First-principles data

Calculations on ZrTi2N2 in P-3m1 with r2SCAN yield a density ρ of 5.73 g/cm3, a formation energy with respect to competing phases of 131 meV per atom, an energy of cohesion of 6.47 eV/atom and a D(EF) of 0.68 per eV per atom. With r2SCAN+rVV10, we obtain for wurtzite MgTe in P63mc a density ρ of 3.77 g/cm3, a formation energy with respect to competing phases of -493 meV per atom and an energy of cohesion of 3.19 eV/atom. As measured, it has a density of 3.85 g/cm³ (wurtzite). As measured, MgTe (phase not stated) has a cohesive energy of 2.86 eV per atom (four-coordinate structure).